Compound; Space group; Functional; Remark; Energy difference ΔE with respect to the I41/amd ordered configuration [meV/atom]
LiSbSe₂; Pmmm; r2SCAN+rVV10; doubtful: it includes the strain energy of another functional's geometry; 48.93